First-principles data

hybrid DFT (HSE06) run on monoclinic zirconium dioxide (P21/c), germanium at the zirconium position (Ge_Zr), N↑ − N↓ equivalent to 0 μB at q = 0 and 1 μB at q = -1 (remark: one charge is never the lowest (negative U)) finished: ΔQ (0/-1) = 4.56 amu^½ Å, max. atomic displacement, 0/-1 = 0.53 Å
DFT (r2SCAN) run on monoclinic hafnia (P21/c), carbon at an interstitial site (C_i), N↑ − N↓ equivalent to 1 μB at q = +1 and 0 μB at q = 0 finished: ΔQ (+1/0) = 2.59 amu^½ Å, max. atomic displacement, +1/0 = 0.28 Å